Calculated properties

## the transition state of the gas-phase reaction CoCp(CO)2 + Si(OCH3)(OSiH3)3 → Co(CH3O)(CO)2 + Si(OSiH3)3(cyclo[CHCHCHCHCH]), triplet path, step 2 of 2; second reactant: a molecular model of a methoxy group; surface modeled: silica
ωB97X-D3(BJ) results
scissile Co–C bond distance: 2.25 Å
Mayer bond order for the cobalt–carbon bond that undergoes cleavage in the reaction: 0.60
scissile Si–O bond distance: 2.71 Å
Mayer bond order for the silicon–oxygen bond that undergoes cleavage in the reaction: 0.08
separation of the cobalt and oxygen atoms between which the reaction forms a bond: 1.88 Å
Mayer bond order of the Co–O bond formed in the reaction: 0.57